Calculated properties

We ran r2SCAN+rVV10 on the band of the C-H stretch of CH3 bonded to N (the lower in wavenumber of 2 such; 2 modes per cell) at the reacting site before the step SiMe3* → SiMe2* + Me* (earlier: SiMe3(NMe2) dissociates at its bond to NMe2) on bare Ru(0001) (1.0 nm² cell) and found that its bond length averaged over the stretching bonds is 1.109 Å and its axial component of the bond's Cartesian interatomic force constant is 25.0 eV/Å².
When the band of the O-H stretch of hydrogen-bonded OH bonded to two Al (the higher in wavenumber of 2 such; one mode per cell) at the reacting site before the step O-H* + HfCl4 → O-HfCl3* + HCl on amorphous Al2O3 with 7.2 OH per nm² (1.1 nm² cell) is calculated with PBEsol (remark: one small patch, and a learned potential made the glass; other bonds also changed, which the equation doesn't show), the bond length averaged over the stretching bonds is 0.994 Å.
When the band of the Si-H stretch of SiH bonded to three Si (one mode per cell) at the reacting site after the step Ge2H6(g) → Ge2H5* + H* (at two bonded surface atoms (bare Si and bare Si)) on H-terminated Si(110) (apart from the reaction site) (1.3 nm² per periodic cell) is calculated with rev-vdW-DF2 (remark: the product may have lower forms), the bond length averaged over the stretching bonds is 1.509 Å.
We ran r2SCAN+rVV10 on the band of the antisymmetric C-H stretch of CH3 bonded to Si (6 modes per cell) at the reacting site before the step O-SiMe3* + MgCp2 → O-Mg(C5H5)* + Si(C5H5)Me3 (earlier: SiMe3(NMe2) binds at O-H and loses NMe2 as HNMe2) on α-cristobalite SiO$_{2}$(101) surface with 4.9 single silanol groups per nm² (1.6 nm² per periodic cell) and found that its bond length averaged over the stretching bonds is 1.095 Å and its axial component of the bond's Cartesian interatomic force constant is 30.0 eV/Å².
When the band of the antisymmetric Hf-O stretch of O bonded to two Hf and Mo (mixed with the Hf-O stretch of O bonded to two Hf and Mo; antisymmetric Mo-O stretch of O bonded to two Hf and Mo; the lower in wavenumber of 2 such; one mode per cell) at the reacting site after the step O-H* + O-MoO2Cl* → (O)2MoO2* + HCl (earlier: MoO2Cl2 binds at O-H and loses Cl as HCl) on hydroxylated (001) surface of monoclinic HfO$_{2}$ with 7.6 bridging OH groups per nm² (1.1 nm² per periodic cell) is calculated with r2SCAN+rVV10 (remark: the product may have lower forms), the bond length averaged over the stretching bonds is 2.066 Å and the axial component of the bond's Cartesian interatomic force constant is 7.8 eV/Å².
We ran rev-vdW-DF2 on the band of the antisymmetric C-H stretch of CH3 bonded to three Mo (the lower in wavenumber of 2 such; one mode per cell) at the reacting site after the step AlMe3 → AlMe2* + Me* on Mo(110) with no preadsorbed species (1.1 nm² per periodic cell) (remark: the product may have lower forms) and found that its bond length averaged over the stretching bonds is 1.129 Å.
We ran r2SCAN+rVV10 on the band of the symmetric C-H stretch of CH3 bonded to C (2 modes per cell) at the reacting site before the step N-Hf(NH2)(NEtMe)2* + NH3 → N-Hf(NH2)2(NEtMe)* + HNEtMe (earlier: Hf(NEtMe)4 binds at N-H and loses NEtMe as HNEtMe, then NH3 replaces the grafted group's NEtMe with NH2, releasing HNEtMe) on β-Si3N4(0001) with 6.0 NH2 and 6.0 NH per nm² (1.5 nm² cell) and found that its bond length averaged over the stretching bonds is 1.095 Å and its axial component of the bond's Cartesian interatomic force constant is 29.5 eV/Å².
When the band of the Si-O stretch of OH bonded to Si (2 modes per cell) at the reacting site after the step O-H* + MoO2Cl2 → O-MoO2Cl* + HCl on Si0.5Ge0.5(100), with OH on each dimer's Si and H on its Ge, on alternate sides of the row (1.2 nm² cell) is calculated with PBEsol (remark: one random arrangement of the alloy; the product may have lower forms), the bond length averaged over the stretching bonds is 1.658 Å.
We ran rev-vdW-DF2 on the band of the symmetric Si-C stretch of CH3 bonded to Si (one mode per cell) at the reacting site after the step SiMe3(NMe2) → SiMe3* + NMe2* on bare GaN(10$\bar{1}$0) surface with no adsorbates (1.0 nm² per periodic cell) (remark: the product may have lower forms) and found that its bond length averaged over the stretching bonds is 1.902 Å.
We ran rev-vdW-DF2 on the band of the Zr-O stretch of O bonded to Mo and Zr (one mode per cell) at the reacting site after the step O-H* + MoO2Cl2 → O-MoO2Cl* + HCl on hydroxylated (001) surface of monoclinic ZrO$_{2}$ with 7.5 bridging OH groups per nm² (1.1 nm² per periodic cell) (remark: the product may have lower forms) and found that its bond length averaged over the stretching bonds is 2.328 Å.
When the band of the antisymmetric Zn-O stretch of O bonded to Al and two Zn (one mode per cell) at the reacting site after the step O-AlCl2* + H2O → O-AlCl(OH)* + HCl (earlier: AlCl3 monomer binds at O-H and loses Cl as HCl) on amorphous InGaZnO$_{4}$ with a surface OH density of 6.9 nm⁻² (1.2 nm² per periodic cell) is calculated with rev-vdW-DF2 (remark: one small patch, and a learned potential made the glass; the product may have lower forms), the bond length averaged over the stretching bonds is 1.951 Å.
We ran r2SCAN+rVV10 on the band of the antisymmetric Si-C stretch of CH3 bonded to Si (mixed with the rock of CH3 bonded to Si; 2 modes per cell) at the reacting site before the step SiMe3* → SiMe2* + Me* (earlier: SiMe3(NMe2) dissociates at its bond to NMe2) on Ir(111) with no preadsorbed species (1.0 nm² per periodic cell) and found that its bond length averaged over the stretching bonds is 1.888 Å, its axial component of the bond's Cartesian interatomic force constant is 13.1 eV/Å² and its share of the assigned vibration in the band is 60 %.
When the band of the antisymmetric C-H stretch of CH3 bonded to N (one mode per cell) at the reacting site after the step Ge-H* + Hf(NEtMe)4 → Ge-NEtMe* + HfH(NEtMe)3 on dimerized Ge(100) slab (2×1 reconstruction, one terminal H per dimer atom) (1.3 nm² per periodic cell) is calculated with r2SCAN+rVV10 (remark: the product may have lower forms), the bond length averaged over the stretching bonds is 1.094 Å and the axial component of the bond's Cartesian interatomic force constant is 29.4 eV/Å².
We ran r2SCAN+rVV10 on the band of the O-H stretch of weakly hydrogen-bonded OH bonded to Mo and Si (2 modes per cell) at the reacting site after the step O-H* + MoO2Cl2 → O-MoO2Cl* + HCl on fully OH-covered Si-face 4H-SiC(0001) surface (one OH on each surface Si) (1.0 nm² per periodic cell) (remark: an idealized termination; the product may have lower forms) and found that its bond length averaged over the stretching bonds is 0.975 Å, its axial component of the bond's Cartesian interatomic force constant is 43.7 eV/Å² and its hydrogen-bonded H···O separation is 2.27 Å.
We ran r2SCAN+rVV10 on the band of the C-C stretch of CH3 bonded to C (mixed with the C-C stretch of C bonded to three C and Ru; the lower in wavenumber of 2 such; one mode per cell) at the reacting site after the step Ru(dmbd)(CO)3 → Ru(dmbd)(CO)2* + CO* (dmbd = 2,3-dimethylbutadiene) on W(110) with no preadsorbed species (1.1 nm² per periodic cell) (remark: the product may have lower forms) and found that its bond length averaged over the stretching bonds is 1.498 Å, its axial component of the bond's Cartesian interatomic force constant is 20.3 eV/Å² and its share of the assigned vibration in the band is 46 %.
When the band of the antisymmetric Cu-N stretch of N bonded to two C and two Cu (mixed with the skeletal bend at N bonded to two C and two Cu; one mode per cell) at the reacting site after the step SiMe3(NMe2) → SiMe3* + NMe2* on Cu(110) with no preadsorbed species (1.1 nm² per periodic cell) is calculated with PBEsol (remark: the product may have lower forms), the bond length averaged over the stretching bonds is 1.962 Å.